DFT results

CrMn2Al (No. 123) | DFT-PBEsol | incompressibility: 221 GPa
Ta5W3 (Im-3m) | EAM (force field) | incompressibility: 229 GPa
VZn2CdGa3 (No. 12) | DFT-HSE06 | incompressibility: 93 GPa
MgY3Pd2CuAl2 (No. 38) | DFT-PBEsol | incompressibility: 89 GPa
Y10FeNiTe8 (No. 83) | MACE-MPA-0 (machine-learned potential) | incompressibility: 55 GPa
NaLi3Mn2Br4Cl4 (No. 6) | MACE-MPA-0 (machine-learned potential) | incompressibility: 20 GPa
Mg6InGa5 (No. 12) | PET-MAD-S 1.6 (machine-learned potential) | incompressibility: 52 GPa
Ru6CuIr2Co6 (No. 8) | PET-OMat-S (machine-learned potential) (remark: not the ground state) | incompressibility: 210 GPa